{"formula": "ordered Sn0.5Ge0.5Pb2", "sg": "#156", "xc": "PET-OMAD-S (machine-learned potential)", "remark": "without LO-TO splitting", "highest-frequency Γ mode without LO–TO splitting [cm⁻¹]": 223}
{"formula": "cadmium tin telluride (Cd3SnTe4)", "sg": "#121", "xc": "r2SCAN", "reciprocal of the direction-averaged inverse hole effective mass [m₀]": 0.630}
{"formula": "Fe-Pt-Ni compound Fe4PtNi", "sg": "#65", "xc": "HSE06", "lowest zone-center optical phonon frequency (negative if imaginary) [cm⁻¹]": -240.5}
{"formula": "Al5N2P2As", "sg": "#160", "xc": "PET-OMat-S (machine-learned potential)", "lowest zone-center optical phonon frequency (negative if imaginary) [cm⁻¹]": 50.96}
{"formula": "calcium aluminum selenide (Ca2Al2Se5)", "sg": "#164", "xc": "SevenNet-l3i5+D3(BJ) (machine-learned potential)", "lowest zone-center optical phonon frequency (negative if imaginary) [cm⁻¹]": 40.94}
{"formula": "rutile VO2", "sg": "P42/mnm", "case": "+1% uniaxial strain along [110]", "xc": "r2SCAN", "net magnetization [μB/atom]": 0.33}
{"formula": "lead tungsten oxide (Pb2WO5)", "sg": "#15", "xc": "HSE06", "conduction-band effective mass [m₀]": 0.68}
{"formula": "ZrKCs2OH5", "sg": "#107", "xc": "PBEsol", "cell volume per atom [A^3/atom]": 20.0}